DFT results

Crystal, Symmetry, Case, Method, Lowest of the three local vibrational mode energies of P (host atoms fixed) [meV], Energy quantum of the second-highest of the three localised phosphorus vibrations with the host held fixed [meV], Highest P vibrational frequency ħω in the rigid-lattice approximation [meV]
TiSi2, "Fddd, orthorhombic", "interstitial phosphorus, lowest-energy site, P kicks out Si and occupies its site, P coordinated by 5 Ti and 9 Si, host Si displaced off-lattice", r2SCAN meta-GGA, 29, 30, 39